protolysis reaction SnCl4(g) + HN(CH3)2(g) → Sn(N(CH3)2)Cl3(g) + HCl(g) / ωB97X-D3(BJ) / r(Sn–N) for the bond formed in the first product: 1.98 Å / MBO(Sn–N) for the new bond in the first product: 0.97 / q_Sn (Hirshfeld, product 1): 0.58 e / interatomic distance R(H-Cl) of the newly created bond in the second product: 1.28 Å / second-product Mayer bond order for the newly created H–Cl bond: 0.99